DFT results

A Zn atom (bonded to 4 O; 2.45 Å from the defect) at interstitial H (charge +1; as a hydroxyl; nearest metals Zn at 2.4 Å, Zn at 2.5 Å, In at 2.6 Å, In at 2.7 Å and In at 2.9 Å) in amorphous ternary oxide containing indium and zinc in a mole ratio of 2 to 1 was studied in LAK on r2SCAN geometries (remark: such values missed their lab check; a learned potential made the glass), where its quadrupole coupling C_Q of ⁶⁷Zn equals 18.4 MHz. Within HISS, an N dangling bond (backed by two Si) with added H near the interface of nitrided SiO2 on Si(001) (distance from interface 2 into the amorphous SiO₂: 2.0 Å) (remark: one site in one model; shallow levels aren't counted; a lower structure may be missing) is found to have a stable charge across the gap of Si of 0.00 e.